Computed values

Crystal & System & Functional & Remark & Ag-Se distance (Ag with 6 neighbors) [Å] & La-Se distance (La with 6 neighbors) [Å] \\
\hline
AgLaP2Se6 monolayer isostructural with monolayer CuInP2S6 & coherent reversal path at constant lattice, transition-state structure & r2SCAN+rVV10 & not checked against measurements & 2.87 & 3.03 \\